1. α-AlF3(01-12) at its sixfold site, ligand transfer F* + BCl3 → Cl* + BFCl2, which hands Cl to a top Al atom (originally bonded to 6 F; already with 2 Cl in place of as many F), 1.92 nm² cell: RPBE//r²SCAN+rVV10 (remark: r2SCAN+rVV10 missed its lab check on barriers; a higher saddle may lie on the way; the barrier may be largely the molecule's release from another site) reverse activation barrier relative to the adsorbed products 0.50 eV